First-principles data

Within r2SCAN+rVV10, Pm-3m SrTl(100) on Pnma LaYO3(100) is found to have a shortest interfacial contact distance of 2.51 angstrom and a dipole-induced potential shift at the interface of 0.98 eV.
a cubic AlAs(110)/tetragonal AgIn5Se8(001) stack was studied in r2SCAN+rVV10, where its ideal work of separation (W_sep) equals 0.28 J m⁻², its shortest interfacial contact distance equals 2.62 angstrom and its dipole-induced potential shift at the interface equals -0.55 eV.
Within r2SCAN with hybrid band edges, the Si–a-B0.7Si0.3ON0.43 interface (remark: a learned potential made the glass; this method failed its lab check) is found to have a CBM of B0.7Si0.3ON0.43 relative to Si of 3.268 eV and a VBM of Si relative to B0.7Si0.3ON0.43 of 3.485 eV.
Within r2SCAN with HSE06 band edges, the interface between Lu3Si5 and CdZnTe2(001) (remark: this method failed a lab check: a barrier's change between two contacts on one III–V crystal; this method failed a lab check: a barrier's change between two nitrides or other such compounds on Si or Ge) is found to have a Schottky barrier Φn of 0.64 eV and a Schottky barrier Φp of 0.84 eV.